First-principles data

Hf4TeS3O20 (Pm, monoclinic); LDA; calculated band gap: 1.67 eV